Simulation summary

crystal; space group; case; theory; remark; relative energy vs. Cm ordering [meV/atom]
triclinic MgS2Zn; No. 1; P1 order; DFT (r2SCAN); -; 2.280
monoclinic Ga4S3Te; No. 12; P1 order with 50% unlike pairs; HSE06+D3(BJ); doubtful: it includes the strain energy of another functional's geometry; -13.57
MgCu2In2S5; Cm; -; DFT (PBEsol); -; 50.46
triclinic Au3In2Ni2Pd2; No. 1; P1 order; MACE-MPA-0 (machine-learned potential); -; -8.932
monoclinic B4Ta3W; No. 8; Imm2 order; RPA@r²SCAN; -; -0.645
Ru2PdNiSiGe3; Pm; -; hybrid DFT (HSE06); doubtful: it includes the strain energy of another functional's geometry; -0.178
triclinic B2Ti3Zr; No. 1; P1 order with 41% unlike pairs; PET-OMat-S (machine-learned potential); -; -4.592
monoclinic CaO4Zn3; No. 8; P1 order with 46% unlike pairs; hybrid DFT (HSE06); doubtful: it includes the strain energy of another functional's geometry; -21.90
triclinic MoNbPt2Si6W; No. 1; P1 order with 0% unlike pairs; hybrid DFT (HSE06); doubtful: it includes the strain energy of another functional's geometry; -3.461
orthorhombic AsIn2P; No. 26; -; GFN1-xTB (tight binding); -; -2.401
monoclinic NiPdPt10; No. 10; -; hybrid DFT (HSE06); doubtful: it includes the strain energy of another functional's geometry; -15.90
monoclinic Mg2Rh4Si3SnY2; No. 12; P-1 order with 46% unlike pairs; hybrid DFT (HSE06); doubtful: it includes the strain energy of another functional's geometry; -6.647
triclinic Li3NaO4; No. 1; P1 order; DFT (r2SCAN); doubtful: the cells may differ in a second way, such as a distortion that only some of them made, so their differences needn't come from the stated change; -31.54
orthorhombic Co2FeNi2Pt; No. 38; Amm2 order with 50% unlike pairs; EAM (force field); -; 0.233
triclinic BrClGa2Te2; No. 2; P-1 order with 50% unlike pairs; HSE06+D3(BJ); doubtful: it includes the strain energy of another functional's geometry; 0.471
monoclinic AlAsIn4P3Sb; No. 8; P1 order with 67% unlike pairs; hybrid DFT (HSE06); -; 3.517
monoclinic Bi6S2Se4Te3; No. 12; -; DFT (LDA); doubtful: it includes the strain energy of another functional's geometry; 0.387
K2CdGeSe3S; Cmc21; -; Hartree-Fock; doubtful: it includes the strain energy of another functional's geometry; 0.926
triclinic Ge4Pt2Ta3Zr; No. 2; -; SG4; doubtful: it includes the strain energy of another functional's geometry; -10.45
PtPdSe3S; C2/m; P-1 order with 46% unlike pairs; MACE-MPA-0 (machine-learned potential); doubtful: it includes the strain energy of another functional's geometry; 5.707
triclinic Ge3S3SeSn3Te2; No. 1; P1 order with 50% unlike pairs; DFT (PBEsol); doubtful: the cells may differ in a second way, such as a distortion that only some of them made, so their differences needn't come from the stated change; -0.258
monoclinic B2BaNa2O6Sr; No. 12; C2/m order with 40% unlike pairs; DFT (PBEsol); -; -0.670